Computed values

Calculations on Nb (space group Fddd, #70) (ε_biax = +1.5% in the (010) plane) with optB88-vdW yield a lowest optical phonon frequency at Γ (imaginary shown as negative) of 56.03 cm-1.
With r2SCAN meta-GGA, we obtain for SnCaS₃ (space group Pnma, #62) a lowest optical phonon frequency at Γ (imaginary shown as negative) of -43.39 cm-1.
With DFT-LDA, we obtain for AuSr₂Sb (space group P4/mmm, #123) a lowest optical phonon frequency at Γ (imaginary shown as negative) of 41.57 cm-1.
With DFT (PBEsol), we obtain for CdTiBr6 (space group R-3) a lowest optical phonon frequency at Γ (imaginary shown as negative) of 37.34 cm-1, an average high-frequency dielectric constant of 7.266 and a static refractive index n(0) averaged over directions of 2.696.
With DFT (PBEsol), we obtain for AlCaF₆ (space group Fm3̄m, #225) (uniaxial strain ε = +0.75% along [111]) a lowest optical phonon frequency at Γ (imaginary shown as negative) of 46.85 cm-1.
With r2SCAN meta-GGA, we obtain for NiPtCo₂Cu₂ (space group P4/mmm, #123) (ε_biax = +1% in the (001) plane) a lowest optical phonon frequency at Γ (imaginary shown as negative) of 79.53 cm-1.
Calculations on Cu2Al2SeSTe2 (space group C2) with r2SCAN meta-GGA yield a lowest optical phonon frequency at Γ (imaginary shown as negative) of 60.87 cm-1.
With HSE06 hybrid DFT, we obtain for L12 TiPd3 (space group Pm-3m) (+0.75% biaxial strain in the (111) plane) a lowest optical phonon frequency at Γ (imaginary shown as negative) of 116.6 cm-1.